Formula; Space group; System; Theory; Remark; Result
CsCuSe4; P212121, No. 19; neutral vacancy on the Cu sublattice, calculated in a cell of 48 atoms; HSE06; doubtful; cell spin magnetic moment 0.999 μ_B
ordered Ba0.5Sr0.5AgZn; P-3m1, No. 164; neutral vacancy on the Sr sublattice, calculated in a cell of 24 atoms; r²SCAN; -; density of states within about 0.4 eV of the Fermi energy 0.620 states/eV per atom
Pd5Ag4Zn; P4/mmm; (110) surface, 6.0 Å film; r²SCAN; -; "average nearest-neighbor distance 2.714 angstrom; film thickness t from the outermost nuclear positions 4.290 angstrom; closest atom–atom distance 2.533 angstrom"
CaLa2SnO; P4/mmm, No. 123; neutral vacancy on the Ca sublattice, calculated in a cell of 30 atoms; r²SCAN; -; density of states within about 0.4 eV of the Fermi energy 0.662 states/eV per atom
NpPd2Ge2 (100) surface; I4/mmm, No. 139; 6.2 Å thick film; r²SCAN; -; net spin moment 0.89 μB/atom
LaB7C; P-6m2, No. 187; -; PBEsol; doubtful: the cell and its end members may not have kept one structure; formation energy referenced to the P6/mmm phases of LaC8 and LaB8 -71.01 meV atom⁻¹
NbPd7 (100) surface; I4/mmm, No. 139; 9.8 Å thick film; PBEsol; -; surface formation energy 2.11 J/m²
Nb2Rh2InSb; I-42d, No. 122; neutral antisite Rh on the Sb sublattice, calculated in a cell of 24 atoms; SOGGA; -; calculated HOMO-LUMO energy gap ΔEHL 0.000 eV
bixbyite Gd2O3; -; P replacing O, substituted fraction x = 1/24; PBEsol; -; "unit-cell parameter a 10.79 angstrom; change in average atomic volume 1.875 %"
Ga2Si2O7; C2/m, No. 12; neutral antisite Si on the Ga sublattice, relative to the pure elements, supercell of 33 atoms; PBEsol; -; ΔEf 0.14 eV
TiMnGaC; P63mc, No. 186; -; PBEsol; -; V/N 11.8 Å³ per atom
YPdAs; Pnma; (100) surface, 3.5 Å film; TASK; -; calculated band gap Eg 0.75 eV
TaWMo2 (010) surface; Imm2, No. 44; 6.7 Å thick film; r²SCAN; -; density of states within about 0.2 eV of the Fermi energy 0.937 states/eV per atom
ordered Hg0.25Zn0.75Te; P1, No. 1; Se replacing Te (site 4 of 4), substituted fraction x = 1/16; HSE06; -; substitution energy -0.22 eV
Ag7Al; Pmmm, No. 47; Au replacing Ag (site 3 of 4), substituted fraction x = 1/28; PBEsol; -; density of states within about 0.4 eV of the Fermi energy 0.272 states/eV per atom
Pt2Pd7 (11-20) surface; P-31m, No. 162; 9.5 Å thick film; HSE06; doubtful: it includes the strain energy of another functional's geometry; surface formation energy 1.58 J/m²
Sc3Pt2Sn3; P31m; neutral Sc vacancy, 24-atom cell; PBEsol; -; density of states within about 0.4 eV of the Fermi energy 0.458 states/eV per atom
CoZnSn (100) surface; Ama2, No. 40; 10.3 Å thick film; HSE06; -; work function Φ 4.45 eV
Sr2RuRhSi2; P-4m2, No. 115; neutral interstitial B atom, relative to the pure elements, supercell of 24 atoms; PET-MAD-S 1.6 (machine-learned potential); -; ΔEf 1.43 eV
Hf2Mo3Si4; P21/c, No. 14; -; PET-OMAD-S (machine-learned potential); -; enthalpy of formation -0.72 eV atom⁻¹
Sc4GeTe4; C2/m; Sb substituting for Te (4-fold site), 1 in 24; PBEsol; -; substitution energy 1.55 eV
calcite-type ScBO3; -; -; TPSSh; -; calculated band gap Eg 5.58 eV
TaNb2Al; P4/mmm, No. 123; Mo replacing Ta, substituted fraction x = 1/8; r2SCAN+rVV10; -; substitution energy 0.04 eV
TaRh2Al; I4/mmm, No. 139; -; r²SCAN; -; "density of states within about 0.2 eV of the Fermi energy 0.398 states/eV per atom; average Fermi velocity 3.561 10⁵ m/s"